DFT results

- CoVS3 (P21/m), (100) surface, 17.5 Å film: DFT (PBEsol) surface energy 0.93 J/m2
- Hf₃Ba₂O₈ (110) (C2/m, monoclinic), slab thickness = 5.7 Å: AM05 (remark: doubtful: it includes the strain energy of another functional's geometry) surface energy 0.91 J/m2
- K₃OBr (100) (P4/mbm, tetragonal), slab thickness = 7.3 Å: r2SCAN meta-GGA surface energy 0.28 J/m2
- NiAs-type BaO (P63/mmc), (10-10) surface, 16.2 Å film: r2SCAN meta-GGA surface energy 0.70 J/m2
- Al₃CuSc₂YGe₂ (010) (Amm2, orthorhombic), slab thickness = 11.8 Å: r2SCAN meta-GGA surface energy 1.22 J/m2
- Pd₄HfMg₃ (110) (P4/mmm, tetragonal), slab thickness = 9.2 Å: DFT (PBEsol) surface energy 1.33 J/m2
- Nb2WTiO8 (Cmmm), (100) surface, 3.4 Å film: HSE06 hybrid DFT (remark: doubtful: it includes the strain energy of another functional's geometry) surface energy 1.33 J/m2
- PdRu₄Si₅ (101) (P4/mmm, tetragonal), slab thickness = 11.4 Å: WC (remark: doubtful: it includes the strain energy of another functional's geometry) surface energy 2.59 J/m2
- Pb₂SeTe (010) (C2/m, monoclinic), slab thickness = 17.8 Å: HSE06 hybrid DFT surface energy 0.25 J/m2
- NiCuSbS₃ (010) (P2₁2₁2₁, orthorhombic), slab thickness = 11.1 Å: DFT-LDA (remark: doubtful: it includes the strain energy of another functional's geometry) surface energy 0.84 J/m2
- AlRbPH (11-20) (P6₃mc, hexagonal), slab thickness = 7.9 Å: PET-OMat-S (machine-learned potential) surface energy 0.42 J/m2
- SnCd₂SiAs₄ (100) (I-4, tetragonal), slab thickness = 9.0 Å: HSE06 hybrid DFT surface energy 0.71 J/m2
- MnGe₄Se₅ (100) (I4, tetragonal), slab thickness = 8.7 Å: optPBE-vdW (remark: doubtful: it includes the strain energy of another functional's geometry) surface energy 0.39 J/m2
- Ba2SrS3 (P-3m1), (10-10) surface, 11.4 Å film: PET-MAD-S 1.6 (machine-learned potential) surface energy 1.02 J/m2
- ZrSnS₃ (010) (Pnma, orthorhombic), slab thickness = 5.5 Å: HSE06 hybrid DFT surface energy 0.51 J/m2
- Ga₃Co₂V (110) (P4/mmm, tetragonal), slab thickness = 5.9 Å: r2SCAN meta-GGA (remark: doubtful) surface energy 1.47 J/m2
- Pd4Au5 (Immm), (010) surface, 8.5 Å film: EAM (force field) surface energy 1.41 J/m2
- Ni₂CoMoSi₅ (010) (Imm2, orthorhombic), slab thickness = 5.7 Å: DFT-LDA (remark: doubtful: it includes the strain energy of another functional's geometry) surface energy 2.09 J/m2
- Hg₅S₂Te₃ (100) (I-4m2, tetragonal), slab thickness = 6.7 Å: PET-OMAD-S+D3(BJ) (machine-learned potential) (remark: doubtful: the cell's symmetry or starting geometry may have kept it from a lower structure) surface energy 0.40 J/m2
- AlGa₄P₅ (11-20) (R3m, rhombohedral), slab thickness = 7.7 Å: PET-OMat-S (machine-learned potential) surface energy 0.77 J/m2
- WPt2Cu (P4/mmm), (110) surface, 3.9 Å film: SOGGA (remark: doubtful: it includes the strain energy of another functional's geometry) surface energy 2.76 J/m2
- Ru3PtGeSi3 (P4mm), (110) surface, 10.6 Å film: SG4 (remark: doubtful: it includes the strain energy of another functional's geometry) surface energy 1.28 J/m2
- BaAgZn2 (R-3m), (11-20) surface, 9.0 Å film: r2SCAN meta-GGA surface energy 0.68 J/m2
- AlPd₈ (001) (I4/mmm, tetragonal), slab thickness = 7.7 Å: vdW-DF (remark: doubtful: it includes the strain energy of another functional's geometry) surface energy 1.38 J/m2